Calculated properties

PoSe3 (space group Im-3m), (0 0 1)-oriented surface, 8.8 Å film / PET-MAD-S 1.6 (machine-learned potential) / surface energy γ 0.07 J/m2
Na3HClF (space group C2/m) / HSEsol / effective mass of electrons 0.50 m₀
Ni3Pd3CoMn (space group P4mm), Li_Ni defect (next to 2 Co, 2 Mn, 6 Ni and 2 Pd), 1 in 12 / r2SCAN+rVV10 / average DOS within approximately ±0.4 eV of the Fermi level 0.699 states/eV per atom / degree of spin polarisation around EF -54.14 % / total magnetic moment per cell 34.85 μB / max. atomic spin moment ms 3.879 μB
GaLuO3 (space group R-3c) / GGA-PBEsol / absorption edge at α = 10 μm⁻¹ 5.068 eV / reflectivity at 589 nm 14.62 % / refractive index n (λ = 589 nm) 2.238 / Im(ñ) at 589 nm 0.000 / refractive index n (λ = 193 nm) 3.095 / Im(ñ) at 193 nm 0.958
Cr5V (space group Cmmm), (0 1 0)-oriented surface, 18.0 Å film / r2SCAN+rVV10 / average DOS within approximately ±0.2 eV of the Fermi level 0.644 states/eV per atom
ordered Cd0.2Zn0.8S (space group Cm), neutral Vac_S defect (site 2 of 5), 30-atom cell, from the pure elements / GGA-PBEsol / E_f 3.27 eV
HgZnS2 (space group Pm), neutral S-on-Hg antisite (site 1 of 3), 24-atom cell / r2SCANh / computed largest gap near EF 1.747 eV / computed energy separation between the highest filled and lowest empty states 1.747 eV
NiBa2F6 (space group P-3m1) / r²SCAN / second-order elastic constant C44 37.97 GPa / max. atomic spin moment ms 1.745 μB / Voigt-Reuss-Hill Poisson ratio ν_VRH 0.300 / polycrystalline longitudinal elastic wave velocity vl 4.768 km/s / S-wave velocity of the polycrystalline material 2.549 km/s / θD^el 349.2 K; vs lab value: NiBa2F6 (tetragonal, I4/mmm): ordered moment 1.9 μB (for Ni, 4.2 K)
alpha-cobalt (space group P63/mmc) / PBEsol+DMFT / maximum dynamically screened moment of a d shell in the paramagnetic state 0.672 μB / maximum equal-time d-shell moment 1.596 μB
Sc8Y (space group I4/mmm), (1 1 0)-oriented surface, 13.8 Å film / r²SCAN / average DOS within approximately ±0.2 eV of the Fermi level 2.314 states/eV per atom
Sc4ZnC2Bi (space group P-6m2), W_Sc defect (site 2 of 2), 1 in 16 / GGA-PBEsol / average DOS within approximately ±0.4 eV of the Fermi level 0.581 states/eV per atom
AlGa5Si6P6 (space group Cm) / DFT-LDA (remark: doubtful: it includes the strain energy of another functional's geometry) / mixing energy relative to AlSiP and GaSiP in the R3m structure -2.622 meV/atom
Sc6Mg2C (space group Fm-3m), N_C defect, 1 in 4 / SevenNet-0 (machine-learned potential) / substitution energy -2.33 eV
FeTlBr4 (space group Pnna), (0 0 1)-oriented surface, 15.2 Å film / HISS (remark: not the ground state) / max. atomic spin moment ms 4.080 μB
SnPt6Zr (space group P4/mmm), W_Zr defect, 1 in 4 / r²SCAN / average DOS within approximately ±0.4 eV of the Fermi level 0.421 states/eV per atom
RhSi2 (space group Cmce) / HSE (remark: doubtful) / average DOS within approximately ±0.4 eV of the Fermi level 0.265 states/eV per atom